Computed values

* amorphous InGaZnO4 of low density (5.53 g/cm³), O atom (of a hydroxyl; neighbours Ga at 1.86 Å (which has 4 O), Ga at 1.90 Å (4 O); H at 1.033 Å; 1.03 Å from the defect) at interstitial H (charge +1; as a hydroxyl; nearest metals Ga at 2.3 Å, Ga at 2.3 Å, Zn at 2.5 Å, In at 2.9 Å and In at 3.0 Å): r2SCAN (remark: not checked against measurements; a learned potential made the glass; includes a lasting rearrangement of the glass; without the cell's charged background, about 0.2 eV higher per unit of positive charge; with the core hole its sign may differ) initial-state ΔBE(O 1s) vs. the O mean in the defect-free film 0.61 eV, defect-induced initial-state shift in the O 1s binding energy of the same atom 0.46 eV